Simulation summary

crystal & symmetry & system & functional & remark & result \\
\hline
ZrO2 & - & sheet & PET-OMat-S (machine-learned potential) & - & mean 2D Young's modulus 146.2 N/m \\
post-perovskite CaPtO$_3$ & - & - & DFT (r2SCAN) & - & Debye temperature Θ$_D$ from the average sound velocity 461.0 K \\
rhombohedral CsNa$_2$P & R-3m & cell parameters taken from CsNa$_2$As & PET-OMat-S (machine-learned potential) & - & bulk modulus B 10 GPa \\
trigonal Nb$_3$Co$_4$Ag & P3m1 & - & DFT (r2SCAN) & - & average DOS within approximately ±0.2 eV of the Fermi level 0.977 states/eV per atom; spin polarisation near the Fermi level -42.93 %; largest single-site spin moment (m$_{max}$) 1.991 μB \\
tetragonal MgTaPd$_6$ & P4/mmm & - & DFT (r2SCAN) & - & ΔE$_f$ -0.6 eV/atom \\
LiMoPO & Pmma & -2.4% biaxial strain in the (100) plane & OFR2 & - & E(ε) − E(0) 8.536 meV per atom; mean in-plane stress (negative in compression) -4.779 GPa \\
B3P2As & Pmm2 & at 8 GPa & DFT (PBEsol) & without LO-TO splitting & highest optical phonon frequency at Γ 836 cm-1 \\
tetragonal Fe$_2$Pt$_3$Ni$_2$ & I4mm & - & DFT (r2SCAN) & - & average DOS within approximately ±0.2 eV of the Fermi level 0.848 states/eV per atom; spin polarisation near the Fermi level -60.37 %; largest single-site spin moment (m$_{max}$) 3.198 μB \\